DFT results

According to PET-MAD, by classical dynamics, inverse perovskite LiSrH$_3$ (Pm$\bar{3}$m) (element: H, temperature: 600, vacancies: 2) has a base-10 logarithm of the hydrogen tracer diffusivity D* (or its upper bound) at 600 K and 2% vacancies on the H sublattice, by MD using a universal MLIP of -6.30 cm²/s, a log σ$_{ion}$ (or upper bound) for H from uMLIP MD at T = 600 K and 2% H-site vacancy concentration of -1.02 S/cm and an activation energy of hydrogen self-diffusion with 2% vacancies on the hydrogen sublattice from molecular dynamics with a universal machine-learning interatomic potential of 0.33 eV.
According to PET-MAD, by classical dynamics, Ba1 H4 Mg1 (Cmcm) (element: H, temperature: 600, vacancies: 2) has a base-10 logarithm of the hydrogen tracer diffusivity D* (or its upper bound) at 600 K and 2% vacancies on the H sublattice, by MD using a universal MLIP of -6.31 cm²/s and a log σ$_{ion}$ (or upper bound) for H from uMLIP MD at T = 600 K and 2% H-site vacancy concentration of -1.04 S/cm.